DFT results

formula  system  method  remark  O 1s XPS binding energy shift vs. the mean over O atoms in the defect-free film [eV]
amorphous InGaZnO4  O atom (of a hydroxyl; neighbours Ga at 1.88 Å (which has 4 O), Zn at 2.09 Å (5 O), Zn at 2.25 Å (5 O); H at 0.974 Å; 0.97 Å from the defect) at interstitial H (charge +1; as a hydroxyl; nearest metals Ga at 2.4 Å, Zn at 2.5 Å, Zn at 2.7 Å, Zn at 2.8 Å and Ga at 3.0 Å)  HSE06 ΔSCF on r2SCAN geometries  a learned potential made the glass; without the cell's charged background, about 0.2 eV higher per unit of positive charge  1.93